formula & space group & system & theory & remark & result \\
\hline
LaPt$_4$Zn$_2$Al & #166 & (10$\bar{1}$0) face, d$_{slab}$ = 4.9 Å & HSE06 hybrid DFT & doubtful & average DOS within approximately ±0.2 eV of the Fermi level 0.437 states/eV per atom \\
Pt5Cu7 & C2/m & (010) surface, 12.1 Å film & HSE06 hybrid DFT & - & average DOS within approximately ±0.2 eV of the Fermi level 0.334 states/eV per atom \\
Pt2CuIn4 & R-3m & (11-20) surface, 10.7 Å film & r2SCAN+SOC & - & average DOS within approximately ±0.2 eV of the Fermi level 0.439 states/eV per atom \\
TaPdZn$_2$ & #123 & (110) face, d$_{slab}$ = 6.1 Å & r2SCAN meta-GGA & doubtful: the k-mesh, or the interpolation on it, may be too coarse & average DOS within approximately ±0.2 eV of the Fermi level 0.739 states/eV per atom \\
Hg$_2$NbF$_6$ & #162 & (10$\bar{1}$0) face, d$_{slab}$ = 17.3 Å & DFT (PBEsol) & - & average DOS within approximately ±0.2 eV of the Fermi level 0.119 states/eV per atom \\
BaCaAu2 & Fm-3m & (110) surface, 5.3 Å film & r2SCAN meta-GGA & doubtful & average DOS within approximately ±0.2 eV of the Fermi level 0.756 states/eV per atom \\
Co$_3$PdNi & #63 & (010) face, d$_{slab}$ = 11.2 Å & r2SCAN+rVV10 & - & average DOS within approximately ±0.2 eV of the Fermi level 0.749 states/eV per atom; spin polarisation of the electronic states near the Fermi level -62.07 %; largest atomic spin magnetic moment 2.026 μ_B \\
PdAu$_2$Sn$_2$ & #15 & (001) face, d$_{slab}$ = 13.1 Å & HSE06 hybrid DFT & - & average DOS within approximately ±0.2 eV of the Fermi level 0.343 states/eV per atom \\
Ti$_2$TaSi$_6$ & #21 & (001) face, d$_{slab}$ = 6.5 Å & HSE06 hybrid DFT & - & average DOS within approximately ±0.2 eV of the Fermi level 0.667 states/eV per atom \\
NbPd2 & Immm & (010) surface, 7.8 Å film & HSE03 & - & average DOS within approximately ±0.2 eV of the Fermi level 0.687 states/eV per atom \\
Y$_5$Ir$_2$ & #15 & (001) face, d$_{slab}$ = 7.1 Å & HSE06 hybrid DFT & - & average DOS within approximately ±0.2 eV of the Fermi level 0.745 states/eV per atom \\
RuPtNi2Al2 & - & (110) film, about 8 Å thick & HSE06 hybrid DFT & - & average DOS within approximately ±0.2 eV of the Fermi level 0.417 states/eV per atom \\
NaCl-type InSe & - & (001) face, d$_{slab}$ = 17.4 Å & HSE12s & - & average DOS within approximately ±0.2 eV of the Fermi level 0.376 states/eV per atom \\
HfBiTe & #166 & 2D slab, 4 monolayers & r2SCAN meta-GGA & - & average DOS within approximately ±0.2 eV of the Fermi level 0.414 states/eV per atom \\
Ru3RhAl4 & I4/mmm & - & r2SCAN meta-GGA & - & average DOS within approximately ±0.2 eV of the Fermi level 0.544 states/eV per atom \\
BaLaZn$_2$Si$_2$ & #164 & - & WC & - & average DOS within approximately ±0.2 eV of the Fermi level 0.616 states/eV per atom \\
NiTi & P21/m & (100) surface, 8.4 Å film & r2SCAN meta-GGA & - & average DOS within approximately ±0.2 eV of the Fermi level 0.800 states/eV per atom \\
Sr$_2$RhZn & #160 & (11$\bar{2}$0) face, d$_{slab}$ = 8.6 Å & HSE12s & doubtful & average DOS within approximately ±0.2 eV of the Fermi level 0.507 states/eV per atom \\
SrMgPd2 & R-3m & (11-20) surface, 6.8 Å film & N12 & - & average DOS within approximately ±0.2 eV of the Fermi level 0.495 states/eV per atom \\
RhAu3Cu4 & C2/m & (100) surface, 10.0 Å film & r2SCAN meta-GGA & - & average DOS within approximately ±0.2 eV of the Fermi level 0.375 states/eV per atom \\
IrRh$_3$ & #221 & - & mBEEF & - & average DOS within approximately ±0.2 eV of the Fermi level 1.184 states/eV per atom; average Fermi velocity 5.271 10⁵ m/s \\
Ta$_5$VMo$_4$ & #123 & (110) face, d$_{slab}$ = 9.0 Å & WC & - & average DOS within approximately ±0.2 eV of the Fermi level 0.941 states/eV per atom \\
Y2Ni6B & - & (111) film, about 9 Å thick (on the ordered crystal's own axes), with La for the outermost Y & r2SCAN meta-GGA & - & average DOS within approximately ±0.2 eV of the Fermi level 0.547 states/eV per atom \\
AlB3As4 & R3m & - & SG4 & - & average DOS within approximately ±0.2 eV of the Fermi level 0.059 states/eV per atom \\